Calculated properties

compound	symmetry	method	formation energy [eV atom⁻¹]
F₈PbSnSr₂	No. 99	DFT-LDA	-3.34
O₉Pb₃Ti₂Zr	No. 123	DFT (PBEsol)	-2.39
AgAlSb4O12	P2/m	DFT (PBE)	-1.31
NiPtSn₂Zr₂	No. 160	MACE-MPA-0 (machine-learned potential)	-0.84